{"formula": "MoTi3C4", "sg": "I4/mmm, tetragonal", "xc": "PET-MAD-S 1.6 (machine-learned potential)", "lowest zone-center optical phonon frequency (negative if imaginary) [1/cm]": 178.5}